Calculations on an S atom (bonded to H and C, and to Zr of the surface; donating an H bond to O) of intact adsorbed MeSH on monoclinic ZrO2(-111) hydroxylated to 4.5 bridged OH groups/nm² (coverage 0.75 per nm²) with r2SCAN+rVV10 (remark: at best metastable, as a reacted form is lower) yield a bond length S-H of 1.35 Å, a bond length S-C of 1.81 Å, a bond length S-Zr (to the surface) of 2.85 Å, a hydrogen-bond length from H to its acceptor (donated to O) of 2.20 Å and a height above the adsorbate-free surface's top heavy atom of 1.2 Å.

Calculations on an S atom (in a molecule with no bond to the surface; bonded to H and C; accepting an H bond from O, donating an H bond to O) of intact adsorbed HexSH on Si(100)-(2×1), with one OH and one H on each dimer, and every OH on the same side of the row (coverage 0.85 per nm²) with r2SCAN+rVV10 (remark: the surface is metastable, as it has a lower form) yield a bond length S-H of 1.35 Å, a bond length S-C of 1.83 Å, a hydrogen-bond length from H to its acceptor (accepted from O) of 2.20 Å, a hydrogen-bond length from H to its acceptor (donated to O) of 2.18 Å and a height above the adsorbate-free surface's top heavy atom of 2.3 Å.